Relaxed structures from a DFT study of interstitial Cu at the P core of the Lomer edge dislocation in GaP (F-43m)

They can include metastable forms and reference structures, such as a clean host or a free molecule. Learned potentials proposed many of the starting structures, and made any amorphous part.

The defect in the dipole's cell (CuGa280P280, net moment 1 μB), relaxed in r2SCAN:
561
Lattice="19.1433 -19.3605 -1.9294 19.1434 19.3605 1.9258 0 0 15.4207" pbc="T T T"
Ga 19.167 -17.303 -0.002
P 17.365 -15.867 -0.001
P 21.183 -15.922 -0.002
Ga 19.659 -11.777 -0.001
Ga 23.498 -11.815 -0.001
Ga 15.907 -11.675 -0.001
Ga 12.145 -11.508 -0.001
P 25.499 -10.473 0.003
P 21.598 -10.396 0.001
P 10.208 -10.253 -0.002
P 14.078 -10.262 -0.001
P 17.821 -10.342 0.001
Ga 8.295 -6.413 -0.001
Ga 12.12 -6.413 -0.001
Ga 15.87 -6.307 0.004
Ga 19.595 -6.225 0.004
Ga 23.47 -6.218 0.003
Ga 27.389 -6.131 -0.002
Ga 31.321 -6.127 -0.003
P 10.208 -5.159 -0.001
P 6.46 -5.023 -0.001
P 13.956 -5.02 0.001
P 17.661 -4.841 0.008
P 21.477 -4.842 0.016
P 25.364 -4.774 -0.001
P 33.344 -4.771 -0.003
P 29.352 -4.656 -0.003
Ga 8.994 -1.19 -0.001
Ga 11.415 -1.184 0
Ga 5.323 -0.791 0
Ga 15.08 -0.773 0.008
Ga 1.467 -0.714 0
Ga 18.929 -0.666 0.044
Ga 22.831 -0.668 0.002
Ga 35.866 -0.669 -0.004
Ga 26.767 -0.588 -0.003
Ga 31.917 -0.581 -0.003
P 18.785 -18.648 1.925
Ga 21.396 -14.557 1.926
Ga 17.584 -14.508 1.926
P 23.406 -13.208 1.927
P 19.544 -13.141 1.926
P 15.834 -12.998 1.927
Ga 10.207 -8.963 1.926
Ga 14.067 -8.968 1.927
Ga 17.824 -8.999 1.927
Ga 21.604 -9.002 1.925
Ga 25.493 -9.035 1.925
P 8.274 -7.703 1.927
P 12.143 -7.703 1.926
P 15.948 -7.626 1.927
P 19.693 -7.594 1.928
P 23.538 -7.622 1.927
P 27.421 -7.571 1.924
Ga 10.208 -3.879 1.927
Ga 6.576 -3.715 1.927
Ga 13.838 -3.709 1.928
Ga 17.464 -3.475 1.932
Ga 21.296 -3.445 1.935
Ga 25.234 -3.374 1.928
Ga 33.473 -3.372 1.925
Ga 29.35 -3.231 1.935
P 8.451 -2.429 1.927
P 11.963 -2.424 1.926
P 4.918 -2.128 1.927
P 15.497 -2.122 1.927
P 19.289 -2.064 1.93
P 23.154 -2.033 1.927
P 35.554 -2.033 1.924
P 27.158 -1.931 1.926
P 31.544 -1.93 1.925
Ga 7.859 1.831 1.927
Ga 12.549 1.84 1.929
Ga 3.885 2.011 1.927
Ga 16.517 2.034 1.933
Ga 20.382 2.071 1.928
Ga 24.16 2.126 1.923
Ga 34.527 2.119 1.923
Ga 27.695 2.569 1.921
Ga 30.996 2.569 1.922
P 10.207 2.985 1.927
P 5.99 3.328 1.927
P 14.416 3.341 1.93
P 18.369 3.45 1.928
P 22.185 3.504 1.929
P 25.753 3.771 1.925
P 32.94 3.768 1.924
P 29.346 4.117 1.923
Ga 8.276 7.405 1.929
Ga 12.147 7.416 1.927
Ga 16.065 7.558 1.926
Ga 19.898 7.597 1.924
Ga 23.649 7.693 1.925
Ga 27.412 7.854 1.925
P 10.209 8.877 1.927
P 14.067 8.901 1.926
P 17.962 8.978 1.925
P 21.738 9.028 1.925
P 25.481 9.101 1.925
Ga 19.964 13.141 1.926
Ga 23.686 13.052 1.925
Ga 16.106 13.154 1.926
P 18.088 14.535 1.926
P 21.9 14.521 1.926
Ga 19.167 -17.304 3.853
P 17.365 -15.867 3.852
P 21.183 -15.923 3.853
Ga 19.658 -11.774 3.853
Ga 23.496 -11.81 3.853
Ga 15.907 -11.673 3.853
Ga 12.144 -11.509 3.853
P 25.495 -10.464 3.853
P 21.595 -10.391 3.853
P 10.207 -10.254 3.854
P 14.077 -10.262 3.853
P 17.82 -10.339 3.854
Ga 8.295 -6.413 3.854
Ga 12.12 -6.412 3.854
Ga 15.872 -6.307 3.854
Ga 19.597 -6.219 3.853
Ga 23.461 -6.214 3.853
Ga 27.385 -6.14 3.853
Ga 31.322 -6.139 3.853
P 10.208 -5.159 3.854
P 6.46 -5.023 3.854
P 13.957 -5.021 3.854
P 17.66 -4.839 3.853
P 21.476 -4.831 3.853
P 25.364 -4.778 3.853
P 33.343 -4.774 3.852
P 29.355 -4.68 3.853
Ga 8.995 -1.189 3.853
Ga 11.417 -1.185 3.854
Ga 5.323 -0.791 3.854
Ga 15.088 -0.781 3.853
Ga 1.466 -0.715 3.855
Ga 18.945 -0.702 3.852
Ga 22.835 -0.665 3.853
Ga 35.866 -0.67 3.851
Ga 26.783 -0.578 3.852
Ga 31.915 -0.578 3.852
P 7.425 0.514 3.854
P 12.987 0.52 3.853
P 3.518 0.665 3.855
P 16.892 0.677 3.853
P 20.77 0.721 3.853
P 24.654 0.793 3.853
P 34.043 0.787 3.851
P 28.226 1.294 3.852
P 30.467 1.293 3.852
Ga 10.209 4.451 3.855
Ga 6.153 4.71 3.855
Ga 14.256 4.727 3.854
Ga 18.156 4.819 3.854
Ga 21.962 4.865 3.853
Ga 25.655 5.092 3.852
Ga 33.039 5.089 3.852
Ga 29.347 5.362 3.852
P 8.249 5.963 3.856
P 12.162 5.975 3.854
P 16.148 6.166 3.854
P 20.007 6.235 3.853
P 23.718 6.369 3.853
P 27.416 6.571 3.852
P 31.281 6.57 3.852
Ga 10.211 10.323 3.853
Ga 14.075 10.334 3.852
Ga 17.958 10.366 3.853
Ga 21.734 10.367 3.853
Ga 25.49 10.394 3.853
P 16.026 11.749 3.854
P 23.611 11.737 3.853
P 12.143 11.791 3.852
P 19.867 11.772 3.853
Ga 18.27 15.91 3.854
Ga 22.092 15.878 3.853
P 20.272 17.296 3.853
P 18.785 -18.648 5.781
Ga 21.396 -14.557 5.78
Ga 17.582 -14.51 5.78
P 23.407 -13.208 5.779
P 19.543 -13.142 5.78
P 15.834 -12.997 5.781
Ga 10.207 -8.963 5.781
Ga 14.067 -8.968 5.78
Ga 17.824 -8.999 5.78
Ga 21.604 -9.002 5.78
Ga 25.493 -9.034 5.781
P 8.274 -7.703 5.782
P 12.142 -7.703 5.781
P 15.948 -7.626 5.78
P 19.692 -7.594 5.778
P 23.538 -7.621 5.778
P 27.42 -7.571 5.782
Ga 10.208 -3.879 5.781
Ga 6.577 -3.715 5.782
Ga 13.838 -3.709 5.779
Ga 17.464 -3.474 5.774
Ga 21.295 -3.445 5.772
Ga 25.234 -3.374 5.777
Ga 33.473 -3.373 5.779
Ga 29.351 -3.231 5.77
P 8.452 -2.428 5.781
P 11.963 -2.425 5.781
P 4.918 -2.128 5.782
P 15.497 -2.121 5.78
P 19.289 -2.063 5.775
P 23.154 -2.033 5.779
P 35.554 -2.033 5.779
P 27.159 -1.932 5.779
P 31.544 -1.93 5.779
Ga 7.859 1.83 5.781
Ga 12.55 1.839 5.779
Ga 3.885 2.01 5.782
Ga 16.516 2.034 5.772
Ga 20.382 2.071 5.778
Ga 24.16 2.126 5.782
Ga 34.527 2.119 5.78
Ga 27.695 2.569 5.783
Ga 30.996 2.569 5.782
P 10.208 2.982 5.781
P 5.99 3.326 5.782
P 14.416 3.341 5.777
P 18.37 3.449 5.778
P 22.184 3.503 5.777
P 25.753 3.771 5.78
P 32.94 3.768 5.78
P 29.346 4.117 5.781
Ga 8.272 7.411 5.782
Ga 12.145 7.419 5.782
Ga 16.063 7.561 5.781
Ga 19.898 7.597 5.782
Ga 23.648 7.693 5.78
Ga 27.411 7.853 5.78
P 10.207 8.88 5.782
P 14.065 8.906 5.782
P 17.962 8.978 5.782
P 21.737 9.028 5.781
P 25.481 9.101 5.78
Ga 19.964 13.141 5.781
Ga 23.686 13.052 5.78
Ga 16.105 13.154 5.781
P 18.087 14.535 5.781
P 21.9 14.521 5.781
Ga 19.167 -17.303 7.708
P 17.365 -15.867 7.709
P 21.183 -15.922 7.708
Ga 19.659 -11.777 7.707
Ga 23.498 -11.815 7.706
Ga 15.907 -11.674 7.708
Ga 12.145 -11.508 7.71
P 25.5 -10.474 7.702
P 21.598 -10.396 7.704
P 10.208 -10.253 7.71
P 14.078 -10.261 7.708
P 17.821 -10.342 7.706
Ga 8.295 -6.413 7.709
Ga 12.12 -6.413 7.708
Ga 15.87 -6.307 7.703
Ga 19.595 -6.224 7.702
Ga 23.47 -6.218 7.702
Ga 27.389 -6.131 7.707
Ga 31.321 -6.128 7.707
P 10.208 -5.159 7.709
P 6.46 -5.023 7.709
P 13.956 -5.02 7.707
P 17.661 -4.841 7.699
P 21.477 -4.841 7.691
P 25.364 -4.774 7.706
P 33.344 -4.771 7.707
P 29.352 -4.656 7.708
Ga 8.995 -1.19 7.709
Ga 11.416 -1.185 7.708
Ga 5.323 -0.791 7.71
Ga 15.081 -0.773 7.699
Ga 1.467 -0.715 7.71
Ga 18.927 -0.665 7.66
Ga 22.831 -0.668 7.704
Ga 35.866 -0.669 7.706
Ga 26.767 -0.588 7.707
Ga 31.917 -0.581 7.707
P 7.425 0.514 7.709
P 12.983 0.523 7.707
P 3.518 0.665 7.71
P 16.877 0.693 7.702
P 20.774 0.725 7.709
P 24.645 0.799 7.708
P 34.044 0.79 7.706
P 28.224 1.284 7.708
P 30.464 1.287 7.707
Ga 10.21 4.449 7.707
Ga 6.153 4.71 7.709
Ga 14.26 4.723 7.706
Ga 18.16 4.815 7.706
Ga 21.971 4.859 7.708
Ga 25.657 5.092 7.708
Ga 33.039 5.089 7.707
Ga 29.348 5.364 7.708
P 8.251 5.962 7.707
P 12.166 5.972 7.707
P 16.151 6.163 7.708
P 20.013 6.228 7.708
P 23.721 6.369 7.708
P 27.417 6.572 7.708
P 31.282 6.571 7.707
Ga 10.211 10.323 7.71
Ga 14.074 10.335 7.711
Ga 17.957 10.368 7.709
Ga 21.734 10.367 7.708
Ga 25.49 10.394 7.708
P 23.611 11.737 7.708
P 12.143 11.792 7.712
P 16.025 11.751 7.709
P 19.867 11.773 7.708
Ga 18.27 15.909 7.708
Ga 22.092 15.878 7.708
P 20.272 17.296 7.708
P 18.785 -18.648 9.636
Ga 21.397 -14.557 9.636
Ga 17.584 -14.509 9.636
P 23.407 -13.207 9.635
P 19.545 -13.141 9.635
P 15.835 -12.997 9.636
Ga 10.209 -8.962 9.637
Ga 14.068 -8.969 9.636
Ga 17.827 -9.008 9.634
Ga 21.611 -9.012 9.633
Ga 25.504 -9.045 9.627
P 8.275 -7.702 9.637
P 12.145 -7.701 9.637
P 15.955 -7.627 9.629
P 19.697 -7.604 9.622
P 23.55 -7.636 9.621
P 27.425 -7.575 9.632
Ga 10.207 -3.88 9.636
Ga 6.576 -3.715 9.637
Ga 13.835 -3.71 9.631
Ga 17.435 -3.46 9.596
Ga 21.351 -3.465 9.597
Ga 25.245 -3.379 9.636
Ga 33.474 -3.373 9.636
Ga 29.354 -3.231 9.644
P 8.451 -2.428 9.636
P 11.961 -2.424 9.637
P 4.918 -2.128 9.637
P 15.482 -2.108 9.633
P 19.289 -2.04 9.618
P 23.171 -2.029 9.638
P 35.554 -2.033 9.634
P 27.163 -1.932 9.637
P 31.545 -1.93 9.636
Ga 7.858 1.83 9.637
Ga 12.549 1.84 9.634
Ga 3.885 2.011 9.637
Ga 16.515 2.04 9.63
Ga 20.381 2.073 9.634
Ga 24.16 2.126 9.634
Ga 34.527 2.119 9.633
Ga 27.695 2.569 9.632
Ga 30.996 2.569 9.633
P 10.207 2.985 9.636
P 5.989 3.328 9.637
P 14.415 3.341 9.636
P 18.37 3.45 9.636
P 22.185 3.503 9.639
P 25.753 3.77 9.636
P 32.94 3.768 9.635
P 29.346 4.117 9.634
Ga 8.276 7.405 9.634
Ga 12.148 7.415 9.636
Ga 16.065 7.558 9.636
Ga 19.898 7.597 9.635
Ga 23.649 7.692 9.636
Ga 27.412 7.854 9.636
P 10.21 8.876 9.636
P 14.068 8.901 9.636
P 17.962 8.977 9.635
P 21.737 9.028 9.635
P 25.481 9.101 9.636
Ga 19.964 13.141 9.636
Ga 23.686 13.052 9.635
Ga 16.106 13.154 9.637
P 18.088 14.535 9.636
P 21.9 14.521 9.636
Ga 19.167 -17.303 11.563
P 17.365 -15.867 11.562
P 21.183 -15.922 11.563
Ga 19.659 -11.777 11.564
Ga 23.499 -11.813 11.563
Ga 15.907 -11.675 11.564
Ga 12.145 -11.508 11.564
P 25.498 -10.466 11.563
P 21.598 -10.394 11.563
P 10.208 -10.253 11.564
P 14.079 -10.261 11.564
P 17.822 -10.341 11.564
Ga 8.298 -6.413 11.565
Ga 12.124 -6.411 11.564
Ga 15.851 -6.335 11.564
Ga 19.618 -6.276 11.564
Ga 23.536 -6.272 11.562
Ga 27.398 -6.148 11.563
Ga 31.326 -6.139 11.563
P 10.211 -5.158 11.564
P 6.462 -5.023 11.565
P 13.962 -5.013 11.564
P 21.524 -4.872 11.564
P 17.651 -4.831 11.564
P 25.384 -4.782 11.563
P 33.346 -4.774 11.562
P 29.36 -4.678 11.563
Cu 19.608 -3.414 11.562
Ga 8.993 -1.191 11.564
Ga 11.414 -1.186 11.564
Ga 5.322 -0.791 11.565
Ga 15.074 -0.774 11.563
Ga 1.466 -0.715 11.565
Ga 22.832 -0.671 11.563
Ga 35.866 -0.671 11.562
Ga 18.919 -0.645 11.564
Ga 26.783 -0.581 11.563
Ga 31.914 -0.578 11.562
P 7.425 0.515 11.565
P 12.98 0.523 11.564
P 3.518 0.665 11.565
P 16.868 0.694 11.563
P 20.775 0.726 11.563
P 24.65 0.792 11.563
P 34.042 0.787 11.562
P 28.225 1.294 11.563
P 30.466 1.293 11.562
Ga 10.21 4.451 11.565
Ga 6.154 4.71 11.565
Ga 14.259 4.724 11.564
Ga 18.157 4.817 11.564
Ga 21.962 4.863 11.563
Ga 25.655 5.092 11.563
Ga 33.039 5.089 11.562
Ga 29.347 5.363 11.563
P 8.25 5.964 11.565
P 12.165 5.973 11.564
P 16.149 6.164 11.564
P 20.007 6.234 11.563
P 23.718 6.368 11.563
P 27.416 6.571 11.563
P 31.281 6.57 11.562
Ga 10.215 10.321 11.562
Ga 14.076 10.334 11.562
Ga 17.959 10.365 11.564
Ga 21.734 10.367 11.563
Ga 25.491 10.394 11.563
P 16.027 11.749 11.564
P 23.612 11.737 11.563
P 12.146 11.791 11.562
P 19.868 11.772 11.563
Ga 18.27 15.91 11.564
Ga 22.092 15.878 11.564
P 20.272 17.296 11.563
P 18.786 -18.648 13.491
Ga 21.397 -14.557 13.491
Ga 17.583 -14.51 13.491
P 23.407 -13.207 13.491
P 19.544 -13.142 13.491
P 15.835 -12.997 13.492
Ga 10.209 -8.963 13.492
Ga 14.068 -8.969 13.492
Ga 17.826 -9.008 13.493
Ga 21.611 -9.012 13.493
Ga 25.503 -9.045 13.499
P 8.275 -7.703 13.492
P 12.145 -7.701 13.491
P 15.955 -7.627 13.498
P 19.697 -7.605 13.506
P 23.549 -7.636 13.504
P 27.424 -7.574 13.494
Ga 10.207 -3.879 13.493
Ga 6.575 -3.715 13.492
Ga 13.834 -3.71 13.497
Ga 17.434 -3.46 13.531
Ga 21.352 -3.466 13.53
Ga 25.246 -3.38 13.489
Ga 33.474 -3.374 13.489
Ga 29.355 -3.231 13.482
P 8.45 -2.428 13.492
P 11.961 -2.423 13.493
P 4.917 -2.128 13.493
P 15.481 -2.108 13.495
P 19.289 -2.041 13.508
P 23.172 -2.028 13.489
P 35.554 -2.033 13.49
P 27.165 -1.933 13.488
P 31.545 -1.931 13.489
Ga 7.859 1.83 13.492
Ga 12.549 1.839 13.494
Ga 3.885 2.01 13.493
Ga 16.515 2.039 13.496
Ga 20.382 2.073 13.492
Ga 24.16 2.127 13.493
Ga 34.527 2.119 13.49
Ga 27.695 2.569 13.494
Ga 30.996 2.569 13.492
P 10.208 2.984 13.492
P 5.99 3.328 13.492
P 14.416 3.341 13.492
P 18.371 3.449 13.491
P 22.185 3.503 13.488
P 25.753 3.771 13.49
P 32.94 3.768 13.49
P 29.346 4.117 13.491
Ga 8.275 7.409 13.492
Ga 12.148 7.417 13.492
Ga 16.064 7.56 13.492
Ga 19.898 7.597 13.492
Ga 23.649 7.693 13.49
Ga 27.412 7.854 13.49
P 10.21 8.879 13.492
P 14.066 8.905 13.492
P 17.962 8.978 13.493
P 21.737 9.028 13.491
P 25.481 9.101 13.49
Ga 19.965 13.141 13.491
Ga 23.687 13.052 13.491
Ga 16.108 13.153 13.491
P 18.089 14.535 13.491
P 21.901 14.521 13.491
P 7.425 0.514 15.42
P 12.982 0.523 15.422
P 3.519 0.665 15.421
P 16.878 0.692 15.424
P 20.775 0.725 15.417
P 24.645 0.799 15.418
P 34.045 0.79 15.417
P 28.224 1.283 15.418
P 30.464 1.287 15.417
Ga 10.21 4.45 15.42
Ga 6.154 4.71 15.42
Ga 14.261 4.723 15.421
Ga 18.16 4.815 15.42
Ga 21.971 4.859 15.419
Ga 25.657 5.092 15.418
Ga 33.039 5.089 15.417
Ga 29.349 5.364 15.418
P 8.25 5.964 15.42
P 12.166 5.972 15.42
P 16.151 6.163 15.419
P 20.013 6.228 15.419
P 23.721 6.369 15.418
P 27.417 6.572 15.418
P 31.282 6.571 15.417
Ga 10.214 10.322 15.422
Ga 14.075 10.334 15.422
Ga 17.957 10.368 15.419
Ga 21.734 10.367 15.418
Ga 25.49 10.394 15.418
P 23.612 11.738 15.418
P 12.145 11.792 15.422
P 16.026 11.75 15.42
P 19.868 11.773 15.419
Ga 18.27 15.909 15.419
Ga 22.091 15.878 15.419
P 20.272 17.296 15.419
